First-principles data

At the r2SCAN+rVV10 level, the neutral K vacancy in KFeSe<sub>2</sub> (potassium iron selenide) (C2/c) (supercell size: 32 atoms, reference: pure elements) (remark: doubtful: it includes the strain energy of another functional's geometry) shows a formation energy of 3.46 eV.
According to PBEsol, the (10-10) face of Li<sub>4</sub>SrP<sub>2</sub> (lithium strontium phosphide) (R-3m) (film thickness 3.7 Å) (remark: doubtful) has a work function of 2.41 eV.